First-principles data

When an oxygen vacancy defect next to oxygen-site nitrogen in monoclinic hafnium oxide (charge 0, spin 1/2, on the O site with 4 Hf at a mean 2.20 Å and the O site with 3 Hf at a mean 2.08 Å, about C1 symmetry, nucleus: Hf with 5 O at 2.07 to 2.17 Å and 1 N at 2.12 Å, 4.1 Å from the atom with the most spin) is calculated with DFT-HSE06 (remark: hardly checked against measurements for such a metal; the orbital term is left out, and may be large; the isotropic part lacks core polarization), the ¹⁷⁷Hf principal hyperfine coupling constant (smallest in magnitude) is 55.2 MHz, the principal component of A(¹⁷⁷Hf) with the second-largest magnitude is 59.7 MHz and the ¹⁷⁷Hf HFC principal value A_ii (greatest in magnitude) is 76.5 MHz.